r2SCAN+D3(BJ) predicts that HgSe (mercury selenide) [Pnma, No. 62] ((100) biaxial strain, ε = -2.25%) has a lowest zone-centre optic mode frequency (negative when imaginary) of 15.84 cm-1. HSE06+D3 predicts that C3 I1 N1 [P21/m, No. 11] (at the lattice parameters of C3BrN) has a lowest zone-centre optic mode frequency (negative when imaginary) of 32.32 cm-1. PET-OMat-S (machine-learned potential) predicts that CdIn2SnN4 [I-42m] has a lowest zone-centre optic mode frequency (negative when imaginary) of 105.8 cm-1. DFT-PBEsol gives TiMo3C2P2 [P3m1] a lowest zone-centre optic mode frequency (negative when imaginary) of 104.7 cm-1. DFT-r2SCAN gives NaLi2MoF6 [R-3] (+3% uniaxial strain along [0001]) a lowest zone-centre optic mode frequency (negative when imaginary) of 110.5 cm-1. MACE-MPA-0 (machine-learned potential) predicts that Ag2 In2 Sb1 Sn1 [P-4m2, No. 115] has a lowest zone-centre optic mode frequency (negative when imaginary) of 21.75 cm-1. PET-OMAD-S (machine-learned potential) gives Cu1 Pd3 [Pmm2, No. 25] a lowest zone-centre optic mode frequency (negative when imaginary) of 83.45 cm-1. DFT-PBEsol predicts that Ag1 Cl6 Li1 Pb2 [R3, No. 146] has a lowest zone-centre optic mode frequency (negative when imaginary) of 41.72 cm-1, a one-third of the trace of the high-frequency dielectric tensor of 4.246, an orientationally averaged refractive index in the long-wavelength limit of 2.061 and a Δn (n_e − n_o) of -0.045.